Compound & System & Method & Remark & Mean Born effective charge of H along a [e] & Mean Born effective charge of H along b [e] & Mean Born effective charge of H along c [e] \\
\hline
8-formula-unit perovskite BaZrO$_3$ cell containing 1 Sc in place of Zr and 1 H on interstitial sites & unstressed, most stable arrangement identified, Pm space group, pseudo-cubic notation with a ≤ b ≤ c & PBEsol on r2SCAN+rVV10 geometries & not checked against measurements & 0.67 & 0.76 & 0.35 \\